Within AM05, Hf3Nb3C2N4 (space group No. 12) is found to have an electronic DOS in a window of about ±0.4 eV centered on the Fermi energy of 0.341 states/eV per atom.

Within DFT (PBE), WMoN2 (space group Cc) (+1.5% biaxial strain in the (010) plane) is found to have an electronic DOS in a window of about ±0.4 eV centered on the Fermi energy of 0.363 states/eV per atom.

TiFe2Co2Ni7 (space group P-4m2) (on the lattice of MnFe2Co2Ni7) was studied in vdW-DF-cx, where its electronic DOS in a window of about ±0.4 eV centered on the Fermi energy equals 0.841 states/eV per atom, its spin polarization near the Fermi level equals -36.62 % and its highest spin magnetic moment among all atomic sites equals 2.747 μB.

Ni8In3Bi (space group No. 187) (pressure: 1.5 GPa) was studied in DFT (PBEsol), where its electronic DOS in a window of about ±0.4 eV centered on the Fermi energy equals 0.751 states/eV per atom.

SbB7N8 (space group P-6m2) was studied in r2SCAN+rVV10, where its electronic DOS in a window of about ±0.4 eV centered on the Fermi energy equals 0.108 states/eV per atom.

ordered PtS0.5Se1.5 (space group No. 10) (uniaxial [010] strain of -1.5%) was studied in optB88-vdW (remark: doubtful: the average over energy may be far from the value at the Fermi level itself, and can even change the other way), where its electronic DOS in a window of about ±0.4 eV centered on the Fermi energy equals 0.223 states/eV per atom.

Ag6AsPO8 (space group P23) (at 8 GPa) was studied in PBE+D3 (remark: doubtful), where its electronic DOS in a window of about ±0.4 eV centered on the Fermi energy equals 0.069 states/eV per atom.

Within PBEsol+SOC, WZrSe4 (space group No. 31) is found to have an electronic DOS in a window of about ±0.4 eV centered on the Fermi energy of 0.540 states/eV per atom.